Calculations on cubic Ba₂InOsO₆ (Fm3̄m) (at 300 kelvin) with DFT (r2SCAN) yield a median free path of the heat carriers of 18 nm, a median group velocity of heat-carrying phonons of 2.9 km s⁻¹ and a median τ of heat-carrying phonons of 7.4 ps.